First-principles data

At the MS-PBEl level, Ag₃In (space group P6₃/mmc) (keeping the Pd₃In lattice) shows a theoretical band gap of 0.0 eV.